We ran r2SCAN+rVV10 on a Pca2_1 HfO₂ (101) slab in vacuum (8 cation layers) (polar axis: c, surface substitution: one O by 2 F, substitutions per face: 3, cell area: 36 Å²) (remark: not checked against measurements; it may have no barrier to the lower form; only metastable; the k-mesh can miss a band edge) and found that its ionisation energy (polarization's positive face) is 8.64 eV, its ionisation energy (polarization's negative face) is 10.22 eV, its electron affinity (polarization's positive face) is 4.48 eV, its electron affinity (polarization's negative face) is 6.06 eV and its calculated band gap (counting any surface states) is 4.2 eV.
When a (112̄0)-cut slab of B4 (wurtzite, P63mc) ZnO with 6 cationic layers and vacuum on both sides (unpassivated) is calculated with one-shot HSE06 on r2SCAN+rVV10 orbitals and geometries (remark: this method missed its lab check; the k-mesh can miss a band edge), the ionisation energy (from the bulk band edge, mean of both faces) is 7.37 eV.
When a free-standing (010) film of 6 cation layers cut from monoclinic (P21/c) ZrO2 (with 1 × (O replaced by 2 Cl) on each face per 27 Å² cell) is calculated with HSE06 on r2SCAN+rVV10 geometries (remark: not checked against measurements; the k-mesh can miss a band edge), the ionisation energy (mean of both faces) is 8.54 eV, the electron affinity (mean of both faces) is 4.12 eV and the calculated band gap (counting any surface states) is 4.4 eV.
We ran one-shot HSE06 on r2SCAN+rVV10 orbitals and geometries on a slab model of the monoclinic Hf₀.₅Zr₀.₅O₂ (1̄11) surface (P21/c, free-standing, 6 cation layers) (alternating Hf/Zr atomic layers, clean surfaces) (remark: this method missed its lab check; the k-mesh can miss a band edge) and found that its ionisation energy (from the bulk band edge, mean of both faces) is 7.95 eV.
When an unsupported ultrathin film of rutile-phase TiO₂ (P42/mnm) consisting of 2 cation planes parallel to (110) (unpassivated) is calculated with one-shot HSE06 on r2SCAN+rVV10 orbitals and geometries (remark: this method missed its lab check; the k-mesh can miss a band edge), the ionisation energy (from the bulk band edge, mean of both faces) is 7.81 eV.
We ran one-shot HSE06 on r2SCAN+rVV10 orbitals and geometries on an unsupported ultrathin film of rutile-phase SnO₂ (P42/mnm) consisting of 11 cation planes parallel to (001) (unpassivated) (remark: this method missed its lab check; the k-mesh can miss a band edge) and found that its ionisation energy (from the bulk band edge, mean of both faces) is 7.48 eV.
We ran r2SCAN+rVV10 on a slab model of the monoclinic HfO₂ (1̄11) surface (P21/c, free-standing, 6 cation layers) (bare, doped with 1 La for Hf and 1 F for O per 44 Å² cell, dopants in the middle layers) (remark: not checked against measurements; the k-mesh can miss a band edge) and found that its ionisation energy (face with the higher vacuum level) is 6.81 eV, its ionisation energy (face with the lower vacuum level) is 6.38 eV, its electron affinity (face with the higher vacuum level) is 3.04 eV, its electron affinity (face with the lower vacuum level) is 2.61 eV and its calculated band gap (counting any surface states) is 3.8 eV.
When a free-standing (11-20) film of 6 cation layers cut from α (corundum, R-3c) Al2O3 (indexed on a 4.8 × 4.8 × 13.0 Å cell, bare) is calculated with one-shot HSE06 on r2SCAN+rVV10 orbitals and geometries (remark: not checked against measurements; the k-mesh can miss a band edge), the ionisation energy (mean of both faces) is 8.11 eV, the electron affinity (mean of both faces) is 3.05 eV and the calculated band gap (counting any surface states) is 5.1 eV.
When a slab model of the monoclinic ZrO₂ (1̄11) surface (P21/c, free-standing, 6 cation layers) (bare, doped with 1 Al for Zr and 1 interstitial H per 44 Å² cell, dopants in the middle layers) is calculated with one-shot HSE06 on r2SCAN+rVV10 orbitals and geometries (remark: not checked against measurements; the k-mesh can miss a band edge), the ionisation energy (face with the higher vacuum level) is 7.60 eV, the ionisation energy (face with the lower vacuum level) is 7.38 eV, the electron affinity (face with the higher vacuum level) is 2.57 eV, the electron affinity (face with the lower vacuum level) is 2.35 eV and the calculated band gap (counting any surface states) is 5.0 eV.